{"formula": "Ga₄TeSeS₂", "sg": "Cm", "xc": "vdW-DF-C09", "average volume per atom [Å^3/atom]": 24.7}
{"formula": "Mg₃ZnSe₄ (magnesium zinc selenide)", "sg": "Amm2", "case": "+1% (010) biaxial strain", "xc": "r²SCAN", "average volume per atom [Å^3/atom]": 26.8}